According to RPBE//r2SCAN+rVV10, the reaction O-ZnMe* + O3 → O-Zn(OOOMe)* (oxidant's insertion; following O-H* + ZnMe2 → O-ZnMe* + CH4; the grafted Zn is bonded to one O of the surface) on alpha-cristobalite SiO2 (101) surface, single silanol coverage 4.9 /nm² (1.63 nm² cell) (remark: not checked against measurements; its electronic state is in doubt; the surface has already gained unpaired spins) has an adsorption energy before reaction (negative if bound) of 0.20 eV.